First-principles data

We ran DD-r2SCAN on S on C's site in C (Fd-3m) (net spin 0 μB at charge 0 and 1 μB at charge -1) and found that its transition level above valence band (0/-1) is 5.30 eV and its transition level below conduction band (0/-1) is 0.29 eV.
We ran HISS on the tantalum-barium pair (Ta_Hf–Ba_Hf) in baddeleyite-type HfO₂ (net spin 1 μB at charge 0 and 0 μB at charge -1, in a metastable form at charge -1) (remark: one charge is never the lowest (negative U); this method missed its lab check) and found that its transition level above valence band (0/-1) is 1.86 eV and its transition level below conduction band (0/-1) is 4.71 eV.
When the vacancy-zinc pair (Vac_N–Zn_Al) in wurtzite AlN (P6₃mc, #186) (net spin 1 μB at charge -1 and 0 μB at charge -2) is calculated with DD-r2SCAN, the transition level above valence band (-1/-2) is 6.10 eV and the transition level below conduction band (-1/-2) is 0.54 eV.
When a gallium substitutional on bismuth (Ga_Bi) in BiSbTe₃ (P2/m, #10) (an ordered alloy) is calculated with HSE06 (remark: an unsure finite-size correction; spin-orbit coupling matters here, and is left out; a charge may not be stable; a lower state may be missing; this method missed its lab check), the transition level above valence band (0/-2) is 0.44 eV and the transition level below conduction band (0/-2) is 0.19 eV.
When Re on Al's site in α-Al2O3 (R-3c) (net spin 0 μB at charge +4 and 1 μB at charge +3) is calculated with DD-r2SCAN (remark: an unsure charge correction), the transition level above valence band (+4/+3) is 1.19 eV and the transition level below conduction band (+4/+3) is 8.96 eV.
We ran DD-RSH-CAM on palladium at an interstitial site (Pdᵢ) in BN (F-43m, #216) (remark: a lower state may be missing; less sure for a partly filled d or f shell; this method missed its lab check) and found that its transition level above valence band (+3/+2) is 1.03 eV and its transition level below conduction band (+3/+2) is 5.51 eV.
We ran DD-r2SCAN on a gold substitutional on silicon (Au_Si) in zinc-blende SiGe (an ordered alloy, net spin 1 μB at charge 0 and 0 μB at charge -1) (remark: the spin is unsure) and found that its transition level above valence band (0/-1) is 0.47 eV and its transition level below conduction band (0/-1) is 0.62 eV.
We ran HSE06 on interstitial W in HfZrO4 (P-1) (an ordered alloy) (remark: a lower state may be missing; spin-orbit coupling matters here, and is left out; less sure for a partly filled d or f shell; the host's gap may be too narrow; this method missed its lab check) and found that its transition level above valence band (0/-2) is 4.95 eV and its transition level below conduction band (0/-2) is 0.50 eV.
When boron at an interstitial site (Bᵢ) in InAl₃P₄ (P-43m, #215) (an ordered alloy) is calculated with r2SCAN with HSE06 band edges (remark: a lower state may be missing; an unsure finite-size correction; a charge may not be stable; the host's gap may be too narrow), the transition level above valence band (+3/+2) is 0.41 eV and the transition level below conduction band (+3/+2) is 1.99 eV.
We ran G₀W₀@r2SCAN + r2SCAN+rVV10 relaxation energies on a phosphorus substitutional on magnesium (P_Mg) in MgZnSe₂ (P-4m2, #115) (an ordered alloy) (remark: a charge may not be stable; the host's gap may be too narrow; not converged with the cell's size; not checked against measurements) and found that its transition level above valence band (+2/+1) is 0.96 eV.
We ran HSE06 on Ti at the W site of a free-standing 2H-phase Janus WSSe monolayer (remark: such values missed their lab check) and found that its transition level above valence band (0/-1) is 0.85 eV, its transition level below conduction band (0/-1) is 1.39 eV, its transition level relative to the vacuum level (0/-1) is -4.96 eV, its transition level above valence band (-1/-2) is 1.81 eV, its transition level below conduction band (-1/-2) is 0.43 eV and its transition level relative to the vacuum level (-1/-2) is -4.01 eV.
We ran r2SCAN+rVV10 + SOC on Fe on W's site beside O on Se's site in free-standing monolayer 2H-WSe₂ (remark: such values missed their lab check) and found that its transition level above valence band (+1/0) is -0.09 eV, its transition level below conduction band (+1/0) is 1.51 eV, its transition level relative to the vacuum level (+1/0) is -5.18 eV, its transition level above valence band (0/-1) is 0.75 eV, its transition level below conduction band (0/-1) is 0.66 eV and its transition level relative to the vacuum level (0/-1) is -4.34 eV.
When the hydrogen-vacancy pair (Hᵢ–Vac_Ga) in beta-Ga₂O₃ (on the Ga site with 4 O neighbours at a mean 1.84 Å, net spin 1 μB at charge -1 and 0 μB at charge -2, in a metastable form at charge -1) is calculated with HSE06, the transition level above valence band (-1/-2) is 1.53 eV and the transition level below conduction band (-1/-2) is 2.68 eV.
When Sn vacancy in freestanding monolayer 1T-SnSe₂ is calculated with HSE06 (remark: the same atoms are lower as another defect; such values missed their lab check), the transition level above valence band (+2/0) is 0.60 eV, the transition level below conduction band (+2/0) is 0.92 eV and the transition level relative to the vacuum level (+2/0) is -5.97 eV.
When the lithium-platinum pair (Liᵢ–Pt_Si) in diamond cubic Si (Fd-3m, #227) (net spin 0 μB at charge +1 and 1 μB at charge 0) is calculated with DD-r2SCAN (remark: the spin is unsure), the transition level above valence band (+1/0) is 0.48 eV and the transition level below conduction band (+1/0) is 0.67 eV.
When Mn on Ge's site in rutile GeO2 (P42/mnm) (net spin 3 μB at charge 0 and 4 μB at charge -1) is calculated with HISS (remark: this method missed its lab check), the transition level above valence band (0/-1) is 2.65 eV and the transition level below conduction band (0/-1) is 2.39 eV.